{"compound": "La2PdCu3Ge4", "space_group": "P-4m2, tetragonal", "system": "neutral palladium antisite on the copper site (Pd(Cu)) (5-fold site), 30 atoms/cell", "method": "DFT (r2SCAN)", "average nearest-neighbor outward relaxation at the defect site [angstrom]": 0.055, "displacement d_max of the most displaced host atom [angstrom]": 0.064}
{"compound": "MgNi3", "space_group": "P-4m2, tetragonal", "system": "neutral vacancy on the nickel sublattice (V(Ni)) (16-fold site), 24 atoms/cell", "method": "DFT (r2SCAN)", "average nearest-neighbor outward relaxation at the defect site [angstrom]": 0.018, "displacement d_max of the most displaced host atom [angstrom]": 0.077}
{"compound": "Au4CuSn3", "space_group": "P-6m2, hexagonal", "system": "neutral copper antisite on the tin site (Cu(Sn)) (site 1 of 2), 32 atoms/cell", "method": "DFT (r2SCAN)", "average nearest-neighbor outward relaxation at the defect site [angstrom]": -0.281, "displacement d_max of the most displaced host atom [angstrom]": 0.715}
{"compound": "MgZn6Se5Te2", "space_group": "R3m, rhombohedral", "system": "neutral vacancy on the selenium sublattice (V(Se)) (site 3 of 5), 42 atoms/cell", "method": "DFT (r2SCAN)", "average nearest-neighbor outward relaxation at the defect site [angstrom]": -0.272, "displacement d_max of the most displaced host atom [angstrom]": 0.662}
{"compound": "Hf3ZrNb2N6", "space_group": "P-6m2, hexagonal", "system": "neutral niobium antisite on the hafnium site (Nb(Hf)) (site 2 of 2), 48 atoms/cell", "method": "DFT (r2SCAN)", "average nearest-neighbor outward relaxation at the defect site [angstrom]": -0.007, "displacement d_max of the most displaced host atom [angstrom]": 0.008}
{"compound": "BaMg2P2", "space_group": "I4/mmm, tetragonal", "system": "neutral vacancy on the barium sublattice (V(Ba)), 45 atoms/cell", "method": "DFT (r2SCAN)", "average nearest-neighbor outward relaxation at the defect site [angstrom]": -0.049, "displacement d_max of the most displaced host atom [angstrom]": 0.186}
{"compound": "Mg14YSn", "space_group": "P-6m2", "system": "neutral Y-on-Mg antisite (next to 10 Mg and 2 Y), 32-atom cell", "method": "DFT (r2SCAN)", "average nearest-neighbor outward relaxation at the defect site [angstrom]": 0.047, "displacement d_max of the most displaced host atom [angstrom]": 0.152}
{"compound": "Sr5Bi3O", "space_group": "Fmmm, orthorhombic", "system": "neutral vacancy on the strontium sublattice (V(Sr)) (site 3 of 3), 36 atoms/cell", "method": "DFT (PBEsol)", "average nearest-neighbor outward relaxation at the defect site [angstrom]": 0.448, "displacement d_max of the most displaced host atom [angstrom]": 0.448}
{"compound": "Zr4InN2", "space_group": "Cmcm, orthorhombic", "system": "neutral vacancy on the nitrogen sublattice (V(N)), 28 atoms/cell", "method": "DFT (r2SCAN)", "average nearest-neighbor outward relaxation at the defect site [angstrom]": 0.079, "displacement d_max of the most displaced host atom [angstrom]": 0.145}
{"compound": "W2Mo4C5Si", "space_group": "P3m1, trigonal", "system": "neutral silicon antisite on the molybdenum site (Si(Mo)) (site 2 of 4), 48 atoms/cell", "method": "DFT (r2SCAN)", "average nearest-neighbor outward relaxation at the defect site [angstrom]": 0.021, "displacement d_max of the most displaced host atom [angstrom]": 0.067}
{"compound": "tribarium silicate", "space_group": "P-43m, cubic", "system": "neutral vacancy on the oxygen sublattice (V(O)) (4-fold site), 36 atoms/cell", "method": "DFT (r2SCAN)", "average nearest-neighbor outward relaxation at the defect site [angstrom]": -0.111, "displacement d_max of the most displaced host atom [angstrom]": 0.155}
{"compound": "NbCoTe2", "space_group": "P3m1, trigonal", "system": "neutral vacancy on the niobium sublattice (V(Nb)), 36 atoms/cell", "method": "r2SCAN+rVV10", "average nearest-neighbor outward relaxation at the defect site [angstrom]": 0.029, "displacement d_max of the most displaced host atom [angstrom]": 0.089}
{"compound": "MgRh3Zn2O8", "space_group": "R-3m, rhombohedral", "system": "neutral vacancy on the rhodium sublattice (V(Rh)), 28 atoms/cell", "method": "DFT (r2SCAN)", "average nearest-neighbor outward relaxation at the defect site [angstrom]": 0.151, "displacement d_max of the most displaced host atom [angstrom]": 0.189}
{"compound": "GaAl4B3N8", "space_group": "Cm, monoclinic", "system": "neutral gallium antisite on the boron site (Ga(B)) (site 1 of 3), 32 atoms/cell", "method": "hybrid DFT (HSE06)", "average nearest-neighbor outward relaxation at the defect site [angstrom]": 0.230, "displacement d_max of the most displaced host atom [angstrom]": 0.245}
{"compound": "Ca2Rh4InGa3", "space_group": "P-4m2, tetragonal", "system": "neutral indium antisite on the rhodium site (In(Rh)) (site 1 of 3), 30 atoms/cell", "method": "DFT (r2SCAN)", "average nearest-neighbor outward relaxation at the defect site [angstrom]": 0.216, "displacement d_max of the most displaced host atom [angstrom]": 0.233}
{"compound": "MgHfRh4Zn2", "space_group": "P4/mmm, tetragonal", "system": "neutral vacancy on the hafnium sublattice (V(Hf)), 32 atoms/cell", "method": "DFT (PBEsol)", "average nearest-neighbor outward relaxation at the defect site [angstrom]": -0.105, "displacement d_max of the most displaced host atom [angstrom]": 0.106}
{"compound": "RbMnCl2Br", "space_group": "I4/mcm", "system": "neutral Rb vacancy, 40-atom cell", "method": "DFT (r2SCAN)", "average nearest-neighbor outward relaxation at the defect site [angstrom]": 0.039, "displacement d_max of the most displaced host atom [angstrom]": 0.135}
{"compound": "La2Ir3NiP4", "space_group": "P-4m2, tetragonal", "system": "neutral phosphorus antisite on the nickel site (P(Ni)), 40 atoms/cell", "method": "DFT (r2SCAN)", "average nearest-neighbor outward relaxation at the defect site [angstrom]": 0.226, "displacement d_max of the most displaced host atom [angstrom]": 0.449}
{"compound": "Pb6SSeTe4", "space_group": "P1, triclinic", "system": "neutral vacancy on the tellurium sublattice (V(Te)) (site 3 of 4), 36 atoms/cell", "method": "DFT (PBEsol)", "average nearest-neighbor outward relaxation at the defect site [angstrom]": -0.059, "displacement d_max of the most displaced host atom [angstrom]": 0.404}
{"compound": "ordered Ge0.5Si0.5O2", "space_group": "P21/c, monoclinic", "system": "neutral vacancy on the oxygen sublattice (V(O)) (next to 1 Ge and 2 Si), 36 atoms/cell", "method": "DFT (r2SCAN)", "average nearest-neighbor outward relaxation at the defect site [angstrom]": -0.032, "displacement d_max of the most displaced host atom [angstrom]": 0.301}
{"compound": "ordered Hg0.4Zn0.6Te", "space_group": "Cm, monoclinic", "system": "neutral mercury antisite on the tellurium site (Hg(Te)) (site 3 of 5), 30 atoms/cell", "method": "DFT (r2SCAN)", "average nearest-neighbor outward relaxation at the defect site [angstrom]": 0.038, "displacement d_max of the most displaced host atom [angstrom]": 0.204}
{"compound": "Ga5AlP6", "space_group": "P-4m2, tetragonal", "system": "neutral aluminum antisite on the gallium site (Al(Ga)) (site 2 of 3), 48 atoms/cell", "method": "DFT (r2SCAN)", "average nearest-neighbor outward relaxation at the defect site [angstrom]": 0.002, "displacement d_max of the most displaced host atom [angstrom]": 0.004}
{"compound": "ordered ZnSe0.75Te0.25", "space_group": "Amm2, orthorhombic", "system": "neutral vacancy on the selenium sublattice (V(Se)) (site 2 of 2), 32 atoms/cell", "method": "DFT (r2SCAN)", "average nearest-neighbor outward relaxation at the defect site [angstrom]": -0.065, "displacement d_max of the most displaced host atom [angstrom]": 0.714}
{"compound": "strontium pyroniobate", "space_group": "C2/m, monoclinic", "system": "neutral vacancy on the niobium sublattice (V(Nb)), 33 atoms/cell", "method": "hybrid DFT (HSE06)", "average nearest-neighbor outward relaxation at the defect site [angstrom]": -0.184, "displacement d_max of the most displaced host atom [angstrom]": 1.053}
{"compound": "MgSc5Pt4", "space_group": "P4/mmm, tetragonal", "system": "neutral vacancy on the scandium sublattice (V(Sc)) (site 2 of 3), 40 atoms/cell", "method": "DFT (r2SCAN)", "remark": "doubtful: a label or description may not fit the structure that was computed", "average nearest-neighbor outward relaxation at the defect site [angstrom]": -0.199}
{"compound": "Cr4GeSe8", "space_group": "F-43m", "system": "neutral Se-on-Cr antisite, 26-atom cell", "method": "DFT (r2SCAN)", "average nearest-neighbor outward relaxation at the defect site [angstrom]": 0.091, "displacement d_max of the most displaced host atom [angstrom]": 0.120}
{"compound": "PtPdAgGa", "space_group": "P4mm, tetragonal", "system": "neutral platinum antisite on the palladium site (Pt(Pd)), 32 atoms/cell", "method": "DFT (r2SCAN)", "average nearest-neighbor outward relaxation at the defect site [angstrom]": 0.004, "displacement d_max of the most displaced host atom [angstrom]": 0.042}
{"compound": "TiSnS2Se2", "space_group": "Cm", "system": "neutral S-on-Ti antisite, 36-atom cell", "method": "DFT (r2SCAN)", "average nearest-neighbor outward relaxation at the defect site [angstrom]": 0.026, "displacement d_max of the most displaced host atom [angstrom]": 0.240}
{"compound": "La2Ni2Zn", "space_group": "Immm, orthorhombic", "system": "neutral vacancy on the lanthanum sublattice (V(La)), 30 atoms/cell", "method": "DFT (r2SCAN)", "average nearest-neighbor outward relaxation at the defect site [angstrom]": -0.026, "displacement d_max of the most displaced host atom [angstrom]": 0.507}
{"compound": "AgRhF4", "space_group": "P21/c, monoclinic", "system": "neutral silver antisite on the rhodium site (Ag(Rh)), 24 atoms/cell", "method": "DFT (r2SCAN)", "average nearest-neighbor outward relaxation at the defect site [angstrom]": 0.266, "displacement d_max of the most displaced host atom [angstrom]": 0.473}
{"compound": "Rb2CaMgSb2", "space_group": "P-4m2, tetragonal", "system": "neutral rubidium antisite on the calcium site (Rb(Ca)), 24 atoms/cell", "method": "DFT (r2SCAN)", "average nearest-neighbor outward relaxation at the defect site [angstrom]": 0.205, "displacement d_max of the most displaced host atom [angstrom]": 0.208}
{"compound": "Ba5As2", "space_group": "P-1, triclinic", "system": "neutral vacancy on the barium sublattice (V(Ba)) (3-fold site), 28 atoms/cell", "method": "DFT (r2SCAN)", "average nearest-neighbor outward relaxation at the defect site [angstrom]": 0.287, "displacement d_max of the most displaced host atom [angstrom]": 0.568}